## monoclinic Nb2YO6 (10-1) in C2/m
r²SCAN+rVV10 results
ionization potential: 3.33 eV

## hexagonal MgScSbTe (10-10) in P63mc
r²SCAN+rVV10 results
ionization potential: 4.97 eV

## tetragonal ZnNd2BaO5 (112) in I4/mcm
r2SCAN meta-GGA results
remark: 4f levels left out
ionization potential: 5.05 eV

## orthorhombic SnHfO4 (100) in Cmmm
r2SCAN meta-GGA results
ionization potential: 7.65 eV

## orthorhombic CdHgSeS (001) in I212121
r2SCAN meta-GGA results
ionization potential: 5.85 eV

## hexagonal Sr3IrC3N3 (10-10) in P63/m
r2SCAN meta-GGA results
ionization potential: 2.62 eV

## AgMg2GaS4 in Pmn21, (110) surface
r2SCAN meta-GGA results
ionization potential: 6.08 eV

## orthorhombic calcium magnesium oxide (010) in Pmmn
r2SCAN meta-GGA results
ionization potential: 4.58 eV

## InGeTe in R-3m, (0001) surface
r2SCAN meta-GGA results
ionization potential: 5.32 eV

## orthorhombic AlMg2AgS4 (110) in Pmn21
r²SCAN+rVV10 results
ionization potential: 6.20 eV

## tetragonal Bi2Ba5O2 (112) in P4/mmm
r2SCAN meta-GGA results
ionization potential: 3.00 eV

## DyScS3 in Pnma, (121) surface
r2SCAN meta-GGA results
remark: 4f levels left out
ionization potential: 6.18 eV

## orthorhombic PtCa2O4 (110) in Pbam
r2SCAN meta-GGA results
ionization potential: 1.83 eV

## Sr3(BO3)2 in R-3c, (0001) surface
r2SCAN meta-GGA results
ionization potential: 4.74 eV

## As2S3 in Pnma, (100) surface
r²SCAN+rVV10 results
ionization potential: 5.73 eV

## orthorhombic Ag4BaTe3 (130) in Cmcm
r²SCAN+rVV10 results
ionization potential: 4.34 eV